DFT results

According to PBEsol ΔSCF on r2SCAN+rVV10 geometries, a surface Al atom (bonded to 4 O, and to Cl of the adsorbate; 1.5 Å below the adsorbate-free surface's top heavy atom) beside reacted HCl (split into Cl (on Al) and H (on O)) on OH-terminated amorphous Al2O3 (7.2 OH nm⁻²) (adsorbed at a surface density of 0.90 × 10¹⁴ per cm²) (remark: its lab check passed, but had no case like this; one small patch, and a learned potential made the glass; the surface is metastable, as it has a lower form; other products may be lower) has a ΔBE(Al 2p3/2) vs. the substrate peak of 0.71 eV.